isolated slab with 6 metal-atom layers built from bulk ferroelectric Pca21 ZrO2 in the (100) orientation, polar axis c, with 1 HCl taken up on each face per 26 Å² cell / one-shot HSE06 on r2SCAN+rVV10 orbitals and geometries (remark: not checked against measurements; sensitive to the arrangement of H) / ΔIP vs. bare film (bulk VBM reference, mean of both surfaces) 0.65 eV
freestanding (101)-oriented tetragonal HfO2 (P42/nmc) thin film with a thickness of 5 cation layers, indexed on a 3.6 × 3.6 × 5.2 Å cell, with 2 × (O replaced by NH) on each face per 45 Å² cell / one-shot HSE06 on r2SCAN+rVV10 orbitals and geometries (remark: not checked against measurements; it may have no barrier to the lower form; sensitive to the arrangement of H; only metastable) / ΔIP vs. bare film (bulk VBM reference, mean of both surfaces) -0.97 eV